Computed values

B1 MgO, S at the O position, charge +1, spin 1/2, about D2h symmetry, nucleus: Mg with 5 O at 1.94 to 2.14 Å and 1 S at 2.32 Å, 2.32 Å from the atom with the most spin, mean of 4 alike
functional: r²SCAN on HSE06 geometries
remark: the isotropic part lacks core polarization
²⁵Mg isotropic hyperfine coupling constant: 1.36 MHz
anisotropic ²⁵Mg hyperfine coupling constant b (A∥ = a + 2b): -0.48 MHz